First-principles data

crystal	case	functional	remark	²⁹Si A-tensor principal component of least magnitude [MHz]	intermediate-magnitude principal value of the ²⁹Si hyperfine tensor [MHz]	²⁹Si principal hyperfine coupling constant of largest magnitude [MHz]
diamond cubic Si	manganese interstitial, charge 0, spin 3/2, about C3v symmetry, nucleus: Si with 4 Si at 2.32 to 2.35 Å, 4.8 Å from the atom with the most spin	HSE06 hybrid DFT	the isotropic part lacks core polarization	-6.71	-6.71	-9.70